{"compound": "monoclinic Ba2 O4 Si1(010) slab", "space_group": "P2_1/m, #11", "system": "film 14.2 angstroms in thickness", "method": "HSE06", "ionization potential [eV]": 6.25}
{"compound": "tetragonal Ag1 Cu2(110) slab", "space_group": "I4/mmm, #139", "system": "film 9.6 angstroms in thickness", "method": "HSE06", "DOS near E_F (about ±0.2 eV) [states/eV per atom]": 0.185}
{"compound": "monoclinic Hf3 Sc1 Te8", "space_group": "C2/m, #12", "system": "Sc(Hf) (q = 0) (site 1 of 2), supercell of 24 atoms", "method": "r2SCAN+D3(BJ)", "remark": "doubtful: a label or description may not fit the structure that was computed", "DOS near E_F (about ±0.4 eV) [states/eV per atom]": 0.328}
{"compound": "cubic Hf1 N1 Zr3", "space_group": "Pm-3m, #221", "method": "MACE-MPA-0 (machine-learned potential)", "K_0 [GPa]": 134}
{"compound": "rhombohedral C1 Sc5(11-20) slab", "space_group": "R-3m, #166", "system": "film 6.5 angstroms in thickness", "method": "PBEsol", "theoretical E_gap [eV]": 0.00}
{"compound": "monoclinic Ba3 O7 Sn2", "space_group": "P2/m, #10", "system": "Na(Ba) (8-fold site), substitution level 1/6", "method": "HSE12", "theoretical maximum bandgap in the neighbourhood of the Fermi energy [eV]": 2.791, "theoretical highest occupied to lowest unoccupied eigenvalue gap [eV]": 0.000, "net magnetic moment of the simulation cell (spin only) [μB]": 1, "maximum atom-resolved spin moment [μB]": 0.395}
{"compound": "rhombohedral Hf3 Nb3 Si2", "space_group": "R-3, #148", "method": "PBEsol", "mean atomic volume [Å³ per atom]": 17.5}
{"compound": "cubic Mo1 Ni4 Pt1", "space_group": "F-43m, #216", "system": "Co(Ni), substitution level 1/16", "method": "HSE06", "substitution energy [eV]": 0.62}
{"compound": "hexagonal Au1 In1 Zr1(11-20) slab", "space_group": "P6_3mc, #186", "system": "film 9.1 angstroms in thickness", "method": "PBEsol", "γ_surf [J/m2]": 1.65}
{"compound": "rhombohedral Al5 Ga3 P8", "space_group": "R3m, #160", "system": "V(Ga) (q = 0) (site 1 of 3), supercell of 48 atoms", "method": "WC", "theoretical maximum bandgap in the neighbourhood of the Fermi energy [eV]": 0.733, "theoretical highest occupied to lowest unoccupied eigenvalue gap [eV]": 0.000}
{"compound": "CdZn4O5", "space_group": "I-4", "system": "(100) surface, 14.7 Å film", "method": "optPBE-vdW", "CBM depth below vacuum [eV]": 5.39}
{"compound": "Ta4Mo", "system": "(001) film, about 8 Å thick ({100} on the underlying cubic axes), with Nb for the outermost Ta", "method": "PBEsol", "workfunction [eV]": 3.89}
{"compound": "hexagonal In3 Mg3 Ni1 Rh2", "space_group": "P-62m, #189", "method": "SevenNet-l3i5 (machine-learned potential)", "ΔE_f [eV/atom]": -0.34}
{"compound": "orthorhombic Hg2 Mg1 Te5 Zn2", "space_group": "Imm2, #44", "method": "PBEsol", "K_0 [GPa]": 44}
{"compound": "cubic Co1 Mg1", "space_group": "Fd-3m, #227", "system": "Mn(Co) (site 1 of 2), substitution level 1/12", "method": "TASK", "remark": "doubtful", "net magnetic moment of the simulation cell (spin only) [μB]": 19.82}
{"compound": "RuAl2", "space_group": "Fddd", "system": "(001) surface, 11.0 Å film", "method": "HSE06", "remark": "doubtful: it includes the strain energy of another functional's geometry", "γ_surf [J/m2]": 2.21}